DFT results

Formula, Space group, Case, Theory, Calculated band gap [eV], measured
BaFeF4, No. 36, -, r²SCAN+D3, 1.40, -
CsPbI2Br, No. 62, -, r²SCANh, 2.62, -
K3B6O10Br, R3m, on the r2SCAN structure, QSGW with the vertex, 9.27, -
In(OH)3, No. 148, -, r²SCAN0, 5.90, In(OH)3 (Im-3): band gap = 5.15 eV